First-principles data

Crystal	Symmetry	System	Functional	Mean nearest-neighbor separation [Å]	Distance between the top and bottom atomic planes of the slab [Å]	Smallest interatomic separation [Å]
BaCa2S3	No. 164	(11-20) surface, 6.2 Å film	PBEsol	2.824	4.467	2.720